| Crystal | Case | Method | Remark | ΔE_rxn per molecule (vs uncoated surface + gas, negative if favourable) [eV] |
|---|---|---|---|---|
| bare Al(111) | ordered monolayer of the phosphonic acid C2H7O3P (R-PO(OH)2 → RPO3H* + ½ H2, R = ethyl), 4.15 molecules per nm², 2 per cell | r2SCAN+rVV10 on rev-vdW-DF2 geometries | not checked against measurements; a thicker slab binds a little more weakly | -2.63 |